Simulation summary

According to HSE06, an arsenic atom occupying an oxygen lattice site in baddeleyite-type hafnium(IV) oxide (3-coordinate O site, mean O–Hf bond length 2.08 Å, spin-only moments 1 μB (charge +2) and 0 μB (charge +1), charge +1 in a higher-lying local minimum) (remark: it has rearranged away from the named sites; one charge is never the lowest (negative U); the host also self-traps holes; such values missed their lab check) has a luminescence band width at 0 K for capture of a hole by the defect with charge +1 of 0.49 eV.
According to DD-r²SCAN, interstitial nitrogen in β-trisilicon tetranitride in P63/m (net spin moment: 1 μB for charge 0, 0 μB for charge -1, metastable defect configuration for charge 0) (remark: such values missed their lab check) has a photoluminescence linewidth at 0 K for recombination of a conduction-band electron with the defect in charge state 0 of 0.70 eV and a luminescence band width at 0 K for capture of a hole by the defect with charge -1 of 0.65 eV.
At the DD-r²SCAN level, a chromium atom occupying a gallium lattice site in alpha-gallium mononitride (total magnetic moment 2 μB for q = +1 and 3 μB for q = 0) (remark: such values missed their lab check) shows a photoluminescence linewidth at 0 K for recombination of a conduction-band electron with the defect in charge state +1 of 0.54 eV and a luminescence band width at 0 K for capture of a hole by the defect with charge 0 of 0.50 eV.
At the DD-r²SCAN level, substitutional palladium in diamond cubic elemental silicon (total magnetic moment 0 μB for q = 0 and 1 μB for q = -1) (remark: the spin is unsure; such values missed their lab check) shows a photoluminescence linewidth at 0 K for recombination of a conduction-band electron with the defect in charge state 0 of 0.10 eV.
At the r²SCAN level, an iridium atom occupying a silicon lattice site in α-quartz silicon(IV) oxide (total magnetic moment 2 μB for q = -3 and 1 μB for q = -4) (remark: the spin is unsure; an unsure charge correction; such values missed their lab check) shows a luminescence band width at 0 K for capture of a hole by the defect with charge -4 of 0.58 eV.
According to HISS, interstitial silicon in 4H-carborundum (net spin moment: 0 μB for charge +4, 1 μB for charge +3, metastable defect configuration for charge +4) (remark: one charge is never the lowest (negative U); an unsure charge correction; such values missed their lab check) has a photoluminescence linewidth at 0 K for recombination of a conduction-band electron with the defect in charge state +4 of 0.39 eV.